DFT results

The reaction Mo(CO)6 → Mo(CO)5* + CO at a full inhibitor layer of CF3COOH (bound by CF3COOH + OH* → C2O2F3* + H2O; 3.4 per nm²) on a-SiO₂ slab with 4.1 surface OH per nm² (cell footprint 1.45 nm², gas pressure set to 10 Pa) was studied in transition-state theory on HSE06-D3(BJ)//r²SCAN+rVV10 (remark: not checked against measurements; an unconfirmed saddle; one patch of a glass that a learned potential made; the slab has a lower form; with estimated vibrations), where its common logarithm of the forward reaction rate coefficient (per second, from the adsorbed state) at 250 °C equals -4.7.